DFT results

When an O vacancy plus added NH near the interface between amorphous HfO2 and the amorphous SiO2 beneath it (within non-crystalline HfO2, 1.2 Å from interface no. 1) is calculated with HISS (remark: one site in one model; a metastable level in HSE06; the passivant doesn't stay bonded at the defect; includes a wider rearrangement of the stack; its depth differs with its charge; the same calculation in HSE06 missed its lab check), the thermodynamic charge-state transition energy (+2/+1) measured from the valence band top of amorphous HfO2 is 3.07 eV.